## orthorhombic ordered In$_{0.5}$Ga$_{0.5}$Se (Pmn2$_{1}$), on the lattice of InGaS2
HSE12s results
computed band gap: 1.26 eV

## cubic ScPt$_{2}$Pb (Fm$\bar{3}$m)
rMS-RPBEl results
mean density of states in a window of roughly ±0.2 eV centred on E$_{F}$: 0.488 states/eV per atom
average Fermi velocity: 6.935 10⁵ m/s